Simulation summary

* hexagonal GaN, Ca–vacancy defect pair (Ca_Ga–V_N), charge +1, spin 1/2, about Cs symmetry, nucleus: Ga with 3 N at 1.88 to 1.89 Å, 3.61 Å from the atom with the most spin: r2SCAN on HSE06 geometries (remark: rough, as it's sensitive to the k-mesh; the isotropic part lacks core polarization; in a test radical the isotropic part was over 25% off the all-electron value) isotropic hyperfine parameter a(⁶⁹Ga) -5.65 MHz, Ga-69 dipolar hyperfine constant A_dip (A∥ = A_iso + 2A_dip) 22.0 MHz